DFT results

* SrAu₄In₄ (P4₂/nmc): r2SCAN Au NQCC (absolute value) 168 MHz, highest zero-field quadrupole resonance frequency of the Au nuclei 85.3 MHz
* CaMgAu₂Zn₂ (P-3m1), 197Au Mössbauer effect: r2SCAN quadrupole splitting ΔEQ of Au 2.35 mm/s, gold electric field gradient (Vzz) 22.2 ×10²¹ V/m², quadrupole asymmetry parameter for gold 0.00
* CrV₂O₆ (P-1): r2SCAN+U Nv at room temperature 4.8e+20 cm⁻³, spacing between the uppermost valence band and the next one of like spin 0.10 eV, energy separation between the spin-up and spin-down valence-band maxima 1.56 eV
* UPt (Cmcm): r2SCAN platinum electric field gradient (Vzz) 12.9 ×10²¹ V/m², quadrupole asymmetry parameter for platinum 0.05
* monoclinic hafnium dioxide (P2₁/c), substitutional Ce impurity at the Hf site (Ce_{Hf}), at the defect's most favorable μ limit: r2SCAN with HSE06 band edges (remark: further charges may be stable) defect formation energy of the 0 charge state for EF at the valence band edge 0.94 eV, defect formation energy of the -1 charge state for EF at the valence band edge 4.76 eV
* nickel(II) bis(hydrogencyanamide) (Pnnm), at 300 kelvin: r2SCAN median group velocity vg of the heat carriers in the direction of maximum thermal conductivity 3.4 km/s, median relaxation time of heat-carrying phonons along the highest-κ direction 5.7 ps
* Sr₂CoZrO₆ (Fm-3m): r2SCAN+U Néel temperature 5.3 K, T_MFA 7.1 K, paramagnetic Curie–Weiss temperature -11 K, spin-wave bandwidth 4.7 meV, speed of the fastest magnons 3.3 km/s, minimum spin-wave velocity 2.4 km/s
* IrZnIn2 (P63/mmc), 193Ir Mössbauer spectrum: r2SCAN quadrupole splitting ΔEQ of Ir 0.61 mm/s, iridium electric field gradient (Vzz) 3.96 ×10²¹ V/m², quadrupole asymmetry parameter for iridium 0.00
* Ba₆PdIn (C2/m): r2SCAN+rVV10 In NQCC (absolute value) 129 MHz, highest zero-field quadrupole resonance frequency of the In nuclei 21.5 MHz
* Si₀.₄₀₆₂₅Ge₀.₅Sn₀.₀₉₃₇₅/Ge, pseudomorphic on Ge(001): HSE06 + SOC (remark: the electron barrier from the first layer into the second missed its lab check) barrier height for electrons going from Si₀.₄₀₆₂₅Ge₀.₅Sn₀.₀₉₃₇₅ to Ge 0.058 eV, barrier height for holes going from Si₀.₄₀₆₂₅Ge₀.₅Sn₀.₀₉₃₇₅ to Ge -0.205 eV, calculated energy gap of Si₀.₄₀₆₂₅Ge₀.₅Sn₀.₀₉₃₇₅ 0.863 eV
* BaCr₃(BO₃)₄ (R32): HSE06 magnitude of the largest Cr magnetic moment within atomic spheres 2.47 Bohr magnetons
* SnIrO₄ (Cmmm): r2SCAN Néel temperature 85 K, speed of the fastest magnons 18 km/s
* NaBS₂O₈ (P2/c), at 300 kelvin: r2SCAN grain-interior phonon thermal conductivity parallel to a at 100 nm grain size 0.79 W/mK, κL ∥ c (within one 100 nm grain) 2.8 W/mK
* P-4m2 InGaP2(001) [zincblende (100)] on Pnnm Bi2O2S(110): r2SCAN+rVV10 with HSE06 band edges (remark: this method missed its lab check) barrier height for electrons going from Bi₂O₂S to InGaP₂ 1.32 eV
* Sr₄CrNb₃O₁₂ (Im-3m): r2SCAN Curie transition temperature 473 K, T_MFA 557 K, paramagnetic Curie–Weiss temperature 557 K
* cristobalite-like germanium(IV) selenide (I-42d): r2SCAN+rVV10 rms atomic displacement of germanium per Cartesian direction at 0 K 0.043 Å, rms atomic displacement of selenium per Cartesian direction at 0 K 0.048 Å
* Ba₂Ca₂BiSbSe (I4mm): r2SCAN+rVV10 and r2SCAN hole polaron effective mass 0.94 m_e
* Ba₂AcRhO₆ (C2/m): r2SCAN quadratic spin-wave dispersion coefficient 274 meV Å², exchange stiffness coefficient 1.4 pJ/m
* Na₃Cd₂FeO₆ (C2/m): r2SCAN + SOC MAE/V 0.057 MJ/m³, MCA energy 0.051 meV per magnetic atom
* Pm-3m ScRh₃(111)/P3₂21 SiO₂(10-10) interface: r2SCAN+rVV10 dipole-induced potential shift at the interface -0.49 eV
* CuAuGa2Se4 (I-42m), 197Au Mössbauer spectrum: r2SCAN quadrupole splitting ΔEQ of Au -0.49 mm/s, gold electric field gradient (Vzz) -4.60 ×10²¹ V/m², quadrupole asymmetry parameter for gold 0.00
* La₂MgGa (P4/mmm): r2SCAN elastic anisotropy index Aᵁ 1.8
* MgAgAs-type ScAuSn, substitutional N impurity at the Sn site (N_{Sn}): HSE06 (-/0) charge transition level above the VBM 0.03 eV, (-/0) charge transition level below the CBM 0.28 eV
* Cu₂FeIrO₄ (P-3m1): r2SCAN + SOC local orbital moment on Fe with [0.09 0.18 1] as the spin quantisation axis 0.026 Bohr magnetons, local orbital moment on Fe with [0.50 1 −0.01] as the spin quantisation axis 0.019 Bohr magnetons
* Ba₂BiTaO₆ (C2/m), Ba-on-Bi antisite defect (Ba_{Bi}), at the defect's most favorable μ limit: r2SCAN with HSE06 band edges (remark: The perfect crystal gains by a distortion that a defect or a carrier set off in another calculation, so it is probably unstable at 0 K, and these numbers are for the undistorted form) defect formation energy at mid-gap -0.54 eV
* Ba₃Sr₃Ge₄ (Amm2): r2SCAN electron count per formula unit in the interstitial region 0.21
* yttrium titanium oxysulfide (Y2Ti2O5S2) (I4/mmm): r2SCAN S_vib at 50 K 10 J/(mol K)
* La3PN (P21/m): r2SCAN+rVV10 energy above the hull (EAH) 102 meV/atom, cohesive energy Ec 5.48 eV/atom, total DOS at the Fermi energy 0.41 per eV per atom, Sommerfeld parameter γ from the bare DOS at EF 4.90 mJ/(mol K²), mass density 5.12 g cm⁻³
* ScTi₅Ga₆ (C2/m): r2SCAN paramagnetic Curie–Weiss temperature 144 K
* stage-1 rubidium graphite, negative charge carriers (e⁻): HSE06 + SOC S (600 K, doping 1e+21 cm⁻³) -9 μV K⁻¹
* PtAgAu4 (Cmmm): r2SCAN platinum electric field gradient (Vzz) -4.05 ×10²¹ V/m², quadrupole asymmetry parameter for platinum 0.17
* NaGe2N3 (Cmc21): r2SCAN upper bound on the theoretical polarization switching field 59.1 MV/cm